First-principles data

formula; space group; system; theory; remark; result; experiment
SnCuO2; No. 99; -; LDA; -; "near-Fermi-level density of states (DOS, window half-width ≈ 0.2 eV) 0.409 states/eV per atom; mean magnitude of the group velocity on the Fermi surface 3.441 10⁵ m/s"; -
YHg; No. 221; -1% biaxial strain in the (001) plane; PBEsol; -; "near-Fermi-level density of states (DOS, window half-width ≈ 0.2 eV) 1.166 states/eV per atom; mean magnitude of the group velocity on the Fermi surface 3.195 10⁵ m/s; strain-induced change in total energy 1.339 meV per atom; average in-plane stress (tensile positive) -0.786 GPa"; -
LaCrGe2; No. 63; +2.25% shear strain between [100] and [001]; PBEsol; -; "near-Fermi-level density of states (DOS, window half-width ≈ 0.2 eV) 0.635 states/eV per atom; DOS spin polarization near EF -13.68 %; largest local magnetic moment (spin contribution) 2.717 Bohr magnetons; strain-induced change in total energy 0.639 meV per atom; shear stress σs 0.412 GPa"; -
ZrTiN2; R-3m; -3.6% uniaxial strain along [11-20], other dimensions held; PBEsol; -; near-Fermi-level density of states (DOS, window half-width ≈ 0.2 eV) 0.374 states/eV per atom; -
ordered Si0.5Ge0.125Sn0.375; No. 35; +1.6% biaxial strain in the (001) plane, other dimensions held; revTPSS; -; "near-Fermi-level density of states (DOS, window half-width ≈ 0.2 eV) 0.032 states/eV per atom; strain-induced change in total energy 5.739 meV per atom; average in-plane stress (tensile positive) 2.173 GPa"; -
LaPt2GeGa; No. 25; on the lattice of LaPt2GeSi; LDA; -; near-Fermi-level density of states (DOS, window half-width ≈ 0.2 eV) 0.536 states/eV per atom; -
SrAg4Bi2; No. 166; -; PBE; -; near-Fermi-level density of states (DOS, window half-width ≈ 0.2 eV) 0.169 states/eV per atom; -
YAlS3; No. 221; at 2.5 GPa; LDA; -; near-Fermi-level density of states (DOS, window half-width ≈ 0.2 eV) 0.136 states/eV per atom; -
C49 ZrSi2; -; -; PBE; -; "near-Fermi-level density of states (DOS, window half-width ≈ 0.2 eV) 0.239 states/eV per atom; directionally averaged bare plasma frequency 3.593 eV; ⟨ρλ⟩ (orientational average) 24.41 10⁻¹⁶ Ω m²"; -
FeCoB2; No. 38; -; PBE; -; "near-Fermi-level density of states (DOS, window half-width ≈ 0.2 eV) 0.630 states/eV per atom; mean magnitude of the group velocity on the Fermi surface 2.050 10⁵ m/s; DOS spin polarization near EF -30.33 %; largest local magnetic moment (spin contribution) 0.981 Bohr magnetons"; -
PbGe7; No. 156; -; vdW-DF2; -; near-Fermi-level density of states (DOS, window half-width ≈ 0.2 eV) 0.186 states/eV per atom; -
Co2Ag3Cu; P2/m; at 4.5 GPa; WC; -; "near-Fermi-level density of states (DOS, window half-width ≈ 0.2 eV) 0.901 states/eV per atom; DOS spin polarization near EF -66.54 %; largest local magnetic moment (spin contribution) 1.647 Bohr magnetons"; -
Cr3Si-type Nb3Os; -; -; PBEsol+SOC; -; near-Fermi-level density of states (DOS, window half-width ≈ 0.2 eV) 0.669 states/eV per atom; -
TaW2; I4/mmm; on the lattice of TaNi2; PBEsol; -; "near-Fermi-level density of states (DOS, window half-width ≈ 0.2 eV) 0.477 states/eV per atom; mean magnitude of the group velocity on the Fermi surface 8.262 10⁵ m/s"; -
Sr2SbNbO6; No. 25; -; r2SCAN; -; near-Fermi-level density of states (DOS, window half-width ≈ 0.2 eV) 0.264 states/eV per atom; -
Hf2Zr3CN4; No. 107; +1% uniaxial strain along [110]; revTPSS; -; near-Fermi-level density of states (DOS, window half-width ≈ 0.2 eV) 0.305 states/eV per atom; -
PdNi; No. 187; +1.5% biaxial strain in the (10-10) plane, other dimensions held; LDA; -; "near-Fermi-level density of states (DOS, window half-width ≈ 0.2 eV) 2.124 states/eV per atom; mean magnitude of the group velocity on the Fermi surface 1.889 10⁵ m/s; DOS spin polarization near EF -81.20 %; largest local magnetic moment (spin contribution) 0.834 Bohr magnetons"; -
Li6CSe; P-6m2; -; PBEsol; -; near-Fermi-level density of states (DOS, window half-width ≈ 0.2 eV) 0.104 states/eV per atom; -
A15 Ti3Pt; -; +3% uniaxial strain along [111]; PBEsol; -; near-Fermi-level density of states (DOS, window half-width ≈ 0.2 eV) 1.232 states/eV per atom; -
HfSi2; No. 191; -; PBEsol; -; "near-Fermi-level density of states (DOS, window half-width ≈ 0.2 eV) 0.529 states/eV per atom; mean magnitude of the group velocity on the Fermi surface 7.514 10⁵ m/s; energy relative to the Cmcm phase 416.0 meV per atom"; -
CdSbSnBr; Pmmn; -; PBEsol; -; near-Fermi-level density of states (DOS, window half-width ≈ 0.2 eV) 0.266 states/eV per atom; -
Sr2TiTaO6; P4/mmm; +3% uniaxial strain along [100]; WC; -; "near-Fermi-level density of states (DOS, window half-width ≈ 0.2 eV) 0.206 states/eV per atom; strain-induced change in total energy 10.94 meV per atom; axial stress under uniaxial loading (tensile positive) 9.034 GPa"; -
Pt2GeSi; Pmc21; +2.4% uniaxial strain along [001]; PBE; -; near-Fermi-level density of states (DOS, window half-width ≈ 0.2 eV) 0.236 states/eV per atom; -
SnZrSSe3; Pm; on the lattice of SnPtSSe3; rev-vdW-DF2; -; near-Fermi-level density of states (DOS, window half-width ≈ 0.2 eV) 0.183 states/eV per atom; -
ordered Hf0.5Ti0.5Mo; No. 10; -; PBE; -; near-Fermi-level density of states (DOS, window half-width ≈ 0.2 eV) 1.121 states/eV per atom; -
NbSeTe; -; isolated sheet, -2% biaxial strain in its plane; r2SCAN; -; "near-Fermi-level density of states (DOS, window half-width ≈ 0.2 eV) 0.934 states/eV per atom; strain-induced change in total energy 9.807 meV per atom; mean normal membrane stress (tension positive) -2.107 N/m"; -
AgLiTa2S6; No. 65; -; LAK; -; near-Fermi-level density of states (DOS, window half-width ≈ 0.2 eV) 0.112 states/eV per atom; -
α-Fe; -; +1% biaxial strain in the (001) plane; PBEsol; -; "near-Fermi-level density of states (DOS, window half-width ≈ 0.2 eV) 0.924 states/eV per atom; mean magnitude of the group velocity on the Fermi surface 4.050 10⁵ m/s; DOS spin polarization near EF 47.68 %; largest local magnetic moment (spin contribution) 2.192 Bohr magnetons"; unstrained Fe (bcc, Im-3m): ordered moment = 2.2 μB (for Fe, 0 K, neutron diffraction)
NbMoC2; No. 25; +1% biaxial strain in the (001) plane; r2SCAN; -; "near-Fermi-level density of states (DOS, window half-width ≈ 0.2 eV) 0.616 states/eV per atom; mean magnitude of the group velocity on the Fermi surface 3.730 10⁵ m/s; strain-induced change in total energy 4.695 meV per atom; average in-plane stress (tensile positive) 6.574 GPa"; -
Ag3Zn3Ge2; No. 25; +1.6% biaxial strain in the (001) plane; PBE+D3; -; near-Fermi-level density of states (DOS, window half-width ≈ 0.2 eV) 0.345 states/eV per atom; -
ZrRuPBr; Pmm2; -; PBE; doubtful; near-Fermi-level density of states (DOS, window half-width ≈ 0.2 eV) 0.307 states/eV per atom; -
LuBiTi2O6; No. 123; at 6 GPa; PBEsol; -; near-Fermi-level density of states (DOS, window half-width ≈ 0.2 eV) 0.568 states/eV per atom; -